Calculated properties

| Compound | Symmetry | Case | Theory | Remark | Lower limit of the stable charge states [e] |
|---|---|---|---|---|---|
| Si2CN4 | Aea2 | Cd on Si's site | HSE06 | a further charge may be stable; the carriers may be the host's own; a charge may not be stable | -4 |
| hexagonal La2O3 | P-3m1 | Ba on La's site | HSE06 | not checked against measurements | -1 |
| ordered Ga₀.₂₅Al₀.₇₅P | P4̄3m, #215 | point defect Nb_Al, ordered alloy | HSE06 | - | 0.00 |